First-principles data

* Ba4TeSe3 (Pm-3m): DFT (PBE) (remark: doubtful: it includes the strain energy of another functional's geometry) excess enthalpy over a mechanical mixture of Fm-3m BaSe and Fm-3m BaTe 18.41 meV per atom
* Ba2 Se1 Te1 (P4/mmm): DFT (PBE) (remark: doubtful: it includes the strain energy of another functional's geometry) excess enthalpy over a mechanical mixture of Fm-3m BaSe and Fm-3m BaTe 22.41 meV per atom